Computed values

- Ba₃Cr₂MoO₉ in P6₃/mmc: r²SCAN+U phonon free energy at 50 K 61 meV per atom, phonon free energy at 100 K 60 meV per atom, phonon free energy at 200 K 50 meV per atom, phonon free energy at 298 K 32 meV per atom, phonon free energy at 600 K -60 meV per atom, phonon free energy at 1000 K -237 meV per atom
- CrHfTaO₆ in P4₂nm: r²SCAN+U phonon free energy at 50 K 70 meV per atom, phonon free energy at 100 K 69 meV per atom, phonon free energy at 200 K 61 meV per atom, phonon free energy at 298 K 46 meV per atom, phonon free energy at 600 K -36 meV per atom, phonon free energy at 1000 K -198 meV per atom
- EuPtGe3 in I4mm: r²SCAN phonon free energy at 50 K 23 meV per atom, phonon free energy at 100 K 18 meV per atom, phonon free energy at 200 K -7 meV per atom, phonon free energy at 298 K -43 meV per atom, phonon free energy at 600 K -197 meV per atom, phonon free energy at 1000 K -460 meV per atom
- CuSn₂As₃ in Cc: r²SCAN+rVV10 phonon free energy at 50 K 27 meV per atom, phonon free energy at 100 K 22 meV per atom, phonon free energy at 200 K 0.0 meV per atom, phonon free energy at 298 K -33 meV per atom, phonon free energy at 600 K -178 meV per atom, phonon free energy at 1000 K -430 meV per atom
- orthorhombic CaTa₂O₆: r²SCAN phonon free energy at 50 K 68 meV per atom, phonon free energy at 100 K 67 meV per atom, phonon free energy at 200 K 58 meV per atom, phonon free energy at 298 K 42 meV per atom, phonon free energy at 600 K -43 meV per atom, phonon free energy at 1000 K -211 meV per atom
- La₂MoSiO₈ in P2₁/c: r²SCAN phonon free energy at 50 K 72 meV per atom, phonon free energy at 100 K 70 meV per atom, phonon free energy at 200 K 59 meV per atom, phonon free energy at 298 K 42 meV per atom, phonon free energy at 600 K -48 meV per atom, phonon free energy at 1000 K -220 meV per atom
- Lu₆WO₁₂ in R3̄: r²SCAN phonon free energy at 50 K 61 meV per atom, phonon free energy at 100 K 59 meV per atom, phonon free energy at 200 K 48 meV per atom, phonon free energy at 298 K 29 meV per atom, phonon free energy at 600 K -66 meV per atom, phonon free energy at 1000 K -248 meV per atom
- MnSiN₂ in Pna2₁: r²SCAN phonon free energy at 50 K 90 meV per atom, phonon free energy at 100 K 90 meV per atom, phonon free energy at 200 K 84 meV per atom, phonon free energy at 298 K 72 meV per atom, phonon free energy at 600 K 6 meV per atom, phonon free energy at 1000 K -134 meV per atom